Calculated properties

Formula; Case; Method; Remark; Shortest bond from adsorbate N to surface Ta [Å]
SiH(NMe2)3 adsorbed on bare cubic TaN(100), distorted; coverage 0.65 per nm², intact; vdW-DF2; "the thin slab distorts; the surface is metastable, as it has a lower form"; 2.33